Simulation summary

Q: What does DFT (r2SCAN) give for CaGa2SiPN3 (Cm, no. 8)?
A: The avg. NN distance (N) is 1.757 Å and the avg. NN distance (P) is 2.190 Å.

Task: estimate the DFT (r2SCAN) result for CaGa2SiP3N (Cm, no. 8).
Answer: avg. NN distance (N) 1.735 Å and avg. NN distance (P) 2.236 Å

Q: What does DFT (r2SCAN) give for Sr4P3N (Cm, no. 8)?
A: The avg. NN distance (N) is 1.604 Å and the avg. NN distance (P) is 2.504 Å.

Q: What does DFT (r2SCAN) give for Sr4PN3 (Cm, no. 8)?
A: The avg. NN distance (N) is 1.684 Å and the avg. NN distance (P) is 2.921 Å.